Relaxed structures from a DFT study of Ti on Si's site at the C core of the Lomer edge dislocation in SiC (F-43m)

They can include metastable forms and reference structures, such as a clean host or a free molecule. Learned potentials proposed many of the starting structures, and made any amorphous part.

The defect in the dipole's cell (C280Si279Ti), relaxed in r2SCAN:
560
Lattice="15.3561 -15.482 -1.5404 15.3562 15.482 1.5401 0 0 12.3218" pbc="T T T"
Si 15.313 -13.816 -0.001
C 16.97 -12.719 0.001
C 13.916 -12.648 0.001
Si 15.748 -9.392 0.001
Si 18.831 -9.436 0.003
Si 12.737 -9.316 0.001
Si 9.729 -9.207 0
C 14.276 -8.261 0.001
C 17.314 -8.301 0.001
C 20.434 -8.35 0.002
C 8.187 -8.195 0
C 11.269 -8.206 0
Si 6.647 -5.161 0
Si 9.724 -5.161 0
Si 12.733 -5.071 0
Si 15.73 -4.988 0
Si 18.819 -4.948 0
Si 21.963 -4.882 0.001
Si 25.111 -4.893 0.006
C 8.185 -4.176 0
C 5.176 -4.058 0
C 11.195 -4.058 0
C 14.163 -3.906 0
C 17.214 -3.86 0
C 20.338 -3.791 0
C 26.727 -3.814 0.011
C 23.538 -3.699 0.001
Si 7.036 -1.039 0
Si 9.336 -1.04 0
Si 4.174 -0.675 0
Si 12.197 -0.678 0
Si 1.12 -0.576 -0.001
Si 15.25 -0.584 0
Si 18.355 -0.516 0
Si 28.719 -0.522 0.015
Si 21.551 -0.367 0
Si 25.531 -0.371 0
C 15.066 -14.903 1.54
Si 14.074 -11.56 1.54
Si 17.123 -11.628 1.54
C 18.761 -10.557 1.54
C 15.664 -10.485 1.54
C 12.677 -10.372 1.54
Si 8.187 -7.183 1.54
Si 11.271 -7.185 1.54
Si 14.286 -7.193 1.54
Si 17.325 -7.189 1.54
Si 20.435 -7.202 1.541
Si 23.54 -7.214 1.542
C 6.639 -6.176 1.54
C 9.732 -6.175 1.54
C 12.776 -6.117 1.541
C 15.787 -6.08 1.54
C 18.867 -6.073 1.54
C 21.987 -6.037 1.541
Si 8.185 -3.174 1.54
Si 5.248 -3.015 1.54
Si 11.123 -3.016 1.54
Si 14.04 -2.821 1.54
Si 17.096 -2.758 1.54
Si 20.256 -2.667 1.54
Si 26.825 -2.676 1.542
Si 23.541 -2.542 1.54
C 6.769 -2.048 1.54
C 9.602 -2.048 1.541
C 3.927 -1.757 1.54
C 12.444 -1.759 1.54
C 15.464 -1.671 1.54
C 18.559 -1.612 1.54
C 21.771 -1.482 1.54
C 25.314 -1.485 1.541
Si 6.233 1.436 1.54
Si 10.141 1.434 1.54
Si 3.046 1.601 1.541
Si 13.328 1.596 1.54
Si 16.419 1.66 1.54
Si 19.44 1.757 1.54
Si 27.649 1.761 1.544
Si 22.256 2.084 1.54
Si 24.834 2.084 1.54
C 8.187 2.408 1.54
C 4.779 2.657 1.54
C 11.596 2.653 1.54
C 14.764 2.755 1.54
C 17.816 2.828 1.54
C 20.702 3.047 1.54
C 26.386 3.049 1.541
C 23.545 3.321 1.54
Si 6.622 5.945 1.541
Si 9.752 5.942 1.541
Si 12.903 6.036 1.541
Si 15.984 6.083 1.54
Si 18.994 6.161 1.54
Si 22.002 6.274 1.54
C 8.186 7.107 1.541
C 11.298 7.124 1.541
C 14.417 7.174 1.54
C 17.454 7.216 1.54
C 20.46 7.274 1.54
Si 18.993 10.412 1.539
Si 12.901 10.525 1.544
Si 15.999 10.488 1.542
C 14.514 11.611 1.548
C 17.562 11.579 1.538
C 28.526 -1.615 1.553
Si 15.313 -13.816 3.081
C 16.97 -12.719 3.08
C 13.916 -12.648 3.08
Si 15.748 -9.392 3.079
Si 18.831 -9.436 3.078
Si 12.737 -9.316 3.08
Si 9.729 -9.208 3.081
C 20.433 -8.35 3.079
C 14.276 -8.262 3.08
C 17.314 -8.301 3.08
C 8.187 -8.195 3.081
C 11.269 -8.206 3.081
Si 6.647 -5.161 3.081
Si 9.724 -5.161 3.081
Si 12.733 -5.071 3.081
Si 15.731 -4.988 3.081
Si 18.82 -4.948 3.081
Si 21.965 -4.882 3.08
Si 25.117 -4.888 3.081
C 8.185 -4.176 3.081
C 5.176 -4.058 3.081
C 11.195 -4.058 3.081
C 14.163 -3.906 3.081
C 17.214 -3.86 3.081
C 20.339 -3.791 3.081
C 26.744 -3.799 3.08
C 23.542 -3.697 3.081
Si 7.036 -1.038 3.081
Si 9.336 -1.039 3.081
Si 4.174 -0.676 3.081
Si 12.197 -0.678 3.081
Si 1.123 -0.58 3.081
Si 15.25 -0.584 3.081
Si 18.356 -0.517 3.081
Si 28.732 -0.515 3.08
Si 21.551 -0.366 3.081
Si 25.536 -0.367 3.081
C 5.895 0.377 3.081
C 10.478 0.376 3.081
C 2.796 0.517 3.081
C 13.577 0.514 3.081
C 16.665 0.575 3.081
C 19.762 0.671 3.081
C 27.326 0.673 3.08
C 22.726 1.067 3.081
C 24.363 1.067 3.081
Si 8.187 3.575 3.081
Si 4.906 3.763 3.08
Si 11.468 3.758 3.081
Si 14.609 3.848 3.081
Si 17.659 3.916 3.081
Si 20.61 4.098 3.08
Si 26.478 4.102 3.081
Si 23.544 4.287 3.081
C 6.595 4.782 3.08
C 9.778 4.779 3.08
C 12.971 4.918 3.081
C 16.068 4.99 3.08
C 19.054 5.106 3.08
C 22.013 5.269 3.081
C 25.073 5.27 3.08
Si 11.293 8.272 3.082
Si 14.406 8.285 3.081
Si 17.444 8.284 3.081
Si 20.458 8.296 3.08
C 9.737 9.436 3.084
C 12.862 9.4 3.082
C 15.943 9.396 3.082
C 18.951 9.365 3.08
Si 14.633 12.721 3.084
Si 17.687 12.663 3.08
C 16.263 13.814 3.079
C 15.066 -14.897 4.627
Si 14.077 -11.557 4.618
Si 17.136 -11.615 4.613
C 18.768 -10.55 4.616
C 15.668 -10.483 4.618
C 12.678 -10.371 4.62
Si 8.187 -7.183 4.621
Si 11.271 -7.186 4.621
Si 14.286 -7.194 4.621
Si 17.325 -7.191 4.62
Si 20.435 -7.203 4.62
Si 23.54 -7.214 4.619
C 6.639 -6.176 4.621
C 9.733 -6.175 4.621
C 12.777 -6.117 4.621
C 15.787 -6.081 4.621
C 18.867 -6.074 4.62
C 21.987 -6.038 4.62
Si 8.185 -3.173 4.621
Si 5.248 -3.015 4.621
Si 11.123 -3.016 4.621
Si 14.04 -2.821 4.621
Si 17.096 -2.759 4.621
Si 20.256 -2.667 4.621
Si 26.825 -2.676 4.619
Si 23.541 -2.542 4.621
C 6.769 -2.048 4.621
C 9.602 -2.048 4.621
C 3.927 -1.757 4.621
C 12.444 -1.759 4.621
C 15.464 -1.671 4.621
C 18.559 -1.612 4.621
C 28.526 -1.615 4.608
C 21.771 -1.482 4.621
C 25.314 -1.485 4.62
Si 6.233 1.436 4.621
Si 10.141 1.434 4.621
Si 3.046 1.601 4.621
Si 13.328 1.596 4.621
Si 16.419 1.66 4.621
Si 19.44 1.757 4.621
Si 27.649 1.761 4.618
Si 22.256 2.084 4.621
Si 24.834 2.084 4.621
C 8.187 2.408 4.621
C 4.779 2.657 4.621
C 11.596 2.653 4.621
C 14.764 2.755 4.621
C 17.816 2.828 4.621
C 20.702 3.047 4.621
C 26.386 3.049 4.62
C 23.545 3.321 4.621
Si 6.621 5.944 4.62
Si 9.752 5.941 4.621
Si 12.903 6.035 4.621
Si 15.985 6.082 4.621
Si 18.994 6.161 4.621
Si 22.002 6.274 4.621
C 8.185 7.105 4.62
C 11.298 7.123 4.621
C 14.418 7.173 4.621
C 17.455 7.215 4.621
C 20.46 7.275 4.621
Si 18.994 10.411 4.621
Si 12.908 10.528 4.621
Si 15.999 10.49 4.621
C 14.514 11.617 4.621
C 17.564 11.577 4.621
C 16.998 -12.695 6.147
Si 28.719 -0.522 6.146
Si 15.357 -13.776 6.153
C 13.926 -12.643 6.156
Si 15.749 -9.394 6.16
Si 18.832 -9.437 6.159
Si 12.738 -9.318 6.161
Si 9.73 -9.208 6.162
C 20.434 -8.35 6.16
C 14.277 -8.263 6.161
C 17.315 -8.302 6.161
C 8.188 -8.196 6.162
C 11.27 -8.206 6.161
Si 6.647 -5.161 6.161
Si 9.724 -5.161 6.161
Si 12.734 -5.071 6.161
Si 15.731 -4.988 6.161
Si 18.819 -4.948 6.161
Si 21.963 -4.882 6.16
Si 25.111 -4.894 6.155
C 8.185 -4.176 6.161
C 5.176 -4.058 6.161
C 11.195 -4.058 6.161
C 14.163 -3.906 6.161
C 17.214 -3.86 6.161
C 20.337 -3.792 6.161
C 26.727 -3.814 6.15
C 23.538 -3.699 6.159
Si 7.036 -1.039 6.161
Si 9.336 -1.039 6.161
Si 4.174 -0.675 6.162
Si 12.198 -0.678 6.161
Si 1.12 -0.576 6.163
Si 15.25 -0.584 6.161
Si 18.355 -0.516 6.161
Si 21.551 -0.367 6.161
Si 25.531 -0.371 6.161
C 5.896 0.378 6.162
C 10.478 0.376 6.161
C 2.798 0.52 6.163
C 13.577 0.514 6.161
C 16.665 0.575 6.161
C 19.762 0.671 6.161
C 27.322 0.672 6.154
C 22.726 1.067 6.161
C 24.363 1.066 6.161
Si 8.188 3.576 6.161
Si 4.911 3.766 6.159
Si 11.469 3.758 6.161
Si 14.609 3.848 6.161
Si 17.659 3.916 6.161
Si 20.61 4.098 6.161
Si 26.482 4.099 6.161
Si 23.546 4.285 6.162
C 6.598 4.784 6.16
C 9.779 4.78 6.161
C 12.972 4.918 6.161
C 16.068 4.99 6.161
C 19.055 5.106 6.161
C 22.015 5.268 6.162
C 25.076 5.268 6.162
Si 11.293 8.272 6.16
Si 14.406 8.285 6.16
Si 17.444 8.284 6.161
Si 20.458 8.296 6.162
C 9.737 9.435 6.158
C 12.862 9.4 6.159
C 15.943 9.395 6.16
C 18.952 9.365 6.162
Si 14.633 12.721 6.158
Si 17.687 12.663 6.162
C 16.263 13.814 6.162
C 28.462 -1.684 7.62
C 15.208 -14.776 7.701
Si 14.079 -11.56 7.701
Si 17.138 -11.617 7.701
C 18.77 -10.551 7.701
C 15.669 -10.485 7.701
C 12.679 -10.373 7.701
Si 8.187 -7.183 7.701
Si 11.271 -7.186 7.701
Si 14.287 -7.195 7.701
Si 17.325 -7.191 7.701
Si 20.435 -7.203 7.701
Si 23.541 -7.212 7.701
C 6.639 -6.176 7.702
C 9.733 -6.175 7.701
C 12.777 -6.117 7.701
C 15.787 -6.081 7.701
C 18.867 -6.074 7.701
C 21.987 -6.037 7.701
Si 8.185 -3.174 7.701
Si 5.246 -3.015 7.701
Si 11.123 -3.017 7.701
Si 14.04 -2.821 7.701
Si 17.095 -2.759 7.701
Si 20.254 -2.668 7.701
Si 26.805 -2.692 7.686
Si 23.536 -2.544 7.7
C 6.768 -2.048 7.701
C 9.602 -2.049 7.701
C 3.925 -1.756 7.702
C 12.444 -1.759 7.701
C 15.464 -1.671 7.701
C 18.558 -1.612 7.701
C 21.769 -1.483 7.701
C 25.3 -1.492 7.697
Si 6.242 1.438 7.701
Si 10.142 1.434 7.701
Si 3.063 1.611 7.698
Si 13.329 1.596 7.701
Si 16.419 1.66 7.701
Si 19.44 1.757 7.701
Si 27.666 1.752 7.691
Si 22.257 2.084 7.701
Si 24.837 2.078 7.704
C 8.189 2.408 7.701
C 4.79 2.661 7.7
C 11.596 2.653 7.701
C 14.764 2.755 7.701
C 17.817 2.828 7.701
C 20.703 3.047 7.701
C 26.395 3.041 7.702
C 23.549 3.318 7.702
Si 6.623 5.945 7.701
Si 9.752 5.942 7.701
Si 12.903 6.036 7.701
Si 15.984 6.083 7.702
Si 18.994 6.161 7.702
Si 22.003 6.274 7.702
C 8.187 7.107 7.701
C 11.298 7.124 7.701
C 14.417 7.174 7.701
C 17.455 7.216 7.702
C 20.461 7.274 7.702
Si 18.993 10.412 7.702
Si 12.901 10.525 7.698
Si 15.999 10.488 7.699
C 14.514 11.611 7.693
C 17.562 11.579 7.704
C 13.926 -12.643 9.246
Si 15.749 -9.394 9.242
Si 18.832 -9.437 9.243
Si 12.738 -9.318 9.241
Si 9.73 -9.208 9.241
C 20.434 -8.35 9.242
C 14.277 -8.263 9.242
C 17.315 -8.302 9.242
C 8.188 -8.196 9.241
C 11.27 -8.206 9.241
Si 6.646 -5.16 9.242
Si 9.724 -5.16 9.241
Si 12.733 -5.071 9.241
Si 15.73 -4.988 9.241
Si 18.819 -4.948 9.241
Si 21.963 -4.882 9.241
Si 25.113 -4.889 9.241
C 8.185 -4.176 9.242
C 5.174 -4.057 9.242
C 11.195 -4.058 9.241
C 14.163 -3.906 9.241
C 17.214 -3.86 9.241
C 20.337 -3.792 9.241
C 26.732 -3.803 9.241
C 23.537 -3.698 9.241
Si 7.042 -1.04 9.242
Si 9.339 -1.041 9.242
Si 4.193 -0.673 9.242
Si 12.198 -0.678 9.242
Si 15.25 -0.584 9.241
Si 1.159 -0.547 9.242
Si 18.354 -0.517 9.241
Ti 28.84 -0.532 9.241
Si 21.548 -0.367 9.241
Si 25.523 -0.386 9.241
C 5.91 0.38 9.242
C 10.478 0.376 9.242
C 2.834 0.529 9.242
C 13.577 0.514 9.242
C 16.665 0.575 9.242
C 19.761 0.671 9.242
C 27.284 0.668 9.242
C 22.722 1.066 9.241
C 24.357 1.059 9.241
Si 8.189 3.577 9.242
Si 4.914 3.766 9.242
Si 11.469 3.759 9.242
Si 14.609 3.848 9.242
Si 17.659 3.916 9.242
Si 20.611 4.098 9.242
Si 26.484 4.096 9.241
Si 23.547 4.285 9.241
C 6.6 4.785 9.242
C 9.78 4.78 9.242
C 12.972 4.919 9.242
C 16.068 4.991 9.242
C 19.055 5.106 9.242
C 22.016 5.267 9.242
C 25.078 5.266 9.241
Si 11.292 8.273 9.241
Si 14.404 8.286 9.241
Si 17.443 8.285 9.242
Si 20.457 8.296 9.242
C 9.737 9.438 9.24
C 12.86 9.402 9.241
C 15.941 9.398 9.241
C 18.951 9.365 9.242
Si 14.616 12.71 9.234
Si 17.679 12.666 9.245
C 16.251 13.824 9.249
Si 15.357 -13.776 9.25
C 16.998 -12.695 9.255
C 15.066 -14.897 10.776
Si 14.077 -11.557 10.785
Si 17.137 -11.615 10.79
C 18.769 -10.55 10.787
C 15.668 -10.483 10.785
C 12.678 -10.371 10.783
Si 8.186 -7.183 10.781
Si 11.271 -7.185 10.782
Si 14.286 -7.194 10.782
Si 17.325 -7.191 10.782
Si 20.435 -7.202 10.782
Si 23.54 -7.212 10.782
C 6.639 -6.176 10.781
C 9.733 -6.175 10.782
C 12.776 -6.117 10.782
C 15.787 -6.081 10.782
C 18.866 -6.074 10.782
C 21.986 -6.037 10.782
Si 8.185 -3.174 10.782
Si 5.246 -3.015 10.782
Si 11.123 -3.017 10.782
Si 14.04 -2.821 10.782
Si 17.095 -2.759 10.782
Si 20.254 -2.668 10.782
Si 26.805 -2.692 10.797
Si 23.536 -2.544 10.783
C 6.768 -2.048 10.782
C 9.602 -2.049 10.782
C 3.925 -1.756 10.781
C 12.444 -1.759 10.782
C 15.464 -1.671 10.782
C 18.558 -1.612 10.782
C 21.769 -1.483 10.782
C 25.301 -1.492 10.785
Si 6.242 1.438 10.782
Si 10.142 1.434 10.782
Si 3.063 1.611 10.785
Si 13.328 1.596 10.782
Si 16.419 1.66 10.782
Si 19.44 1.757 10.782
Si 27.666 1.751 10.792
Si 22.257 2.084 10.781
Si 24.837 2.078 10.779
C 8.189 2.408 10.782
C 4.79 2.661 10.783
C 11.596 2.653 10.782
C 14.764 2.755 10.782
C 17.817 2.828 10.782
C 20.703 3.047 10.782
C 26.395 3.041 10.78
C 23.549 3.318 10.781
Si 6.623 5.946 10.782
Si 9.752 5.942 10.782
Si 12.903 6.037 10.782
Si 15.984 6.083 10.782
Si 18.994 6.161 10.782
Si 22.003 6.274 10.781
C 8.187 7.108 10.782
C 11.298 7.125 10.782
C 14.417 7.175 10.782
C 17.454 7.216 10.782
C 20.461 7.274 10.782
Si 18.992 10.412 10.782
Si 12.898 10.527 10.782
Si 15.994 10.491 10.782
C 14.505 11.617 10.782
C 17.559 11.578 10.782
C 28.462 -1.683 10.863
C 5.896 0.378 12.321
C 10.478 0.376 12.322
C 2.798 0.52 12.32
C 13.577 0.514 12.322
C 16.665 0.575 12.322
C 19.762 0.671 12.322
C 27.322 0.672 12.329
C 22.726 1.067 12.322
C 24.363 1.066 12.322
Si 8.188 3.576 12.323
Si 4.912 3.766 12.324
Si 11.468 3.759 12.322
Si 14.609 3.848 12.322
Si 17.659 3.916 12.322
Si 20.61 4.098 12.322
Si 26.482 4.099 12.322
Si 23.546 4.285 12.321
C 6.599 4.784 12.323
C 9.779 4.78 12.322
C 12.972 4.919 12.322
C 16.068 4.991 12.322
C 19.055 5.106 12.322
C 22.015 5.268 12.321
C 25.076 5.268 12.321
Si 11.292 8.273 12.323
Si 14.404 8.286 12.322
Si 17.443 8.285 12.322
Si 20.457 8.296 12.322
C 9.737 9.438 12.323
C 12.86 9.402 12.323
C 15.941 9.398 12.322
C 18.951 9.365 12.322
Si 14.617 12.71 12.33
Si 17.68 12.666 12.319
C 16.251 13.824 12.314
